Formula & System & Theory & Remark & Charge state of lowest formation energy for E$_{F}$ from E$_{v}$ to E$_{c}$ of monolayer MoS$_{2}$ [e] \\
\hline
O vacancy near the interface of amorphous SiO$_{2}$ on monolayer MoS$_{2}$ & a-SiO$_{2}$ side, 5.5 Å from interface 2, site with 2 Si nearest neighbors & HSE06+D3(BJ) & one site in one model; shallow levels aren't counted & 0.00 \\